Simulation summary

We ran DFT-PBE on InAlO3 [R3c] (-0.5% biaxial strain parallel to (10-10)) and found that its orientationally averaged effective hole mass (harmonic average) is 2.734 m₀, its elastic strain energy is 0.599 meV/atom and its average in-plane stress (σxx + σyy)/2 (tensile > 0) is -1.519 GPa.
We ran DFT-PBEsol on In2AlGaN4 [Cm] and found that its orientationally averaged effective hole mass (harmonic average) is 0.282 m₀.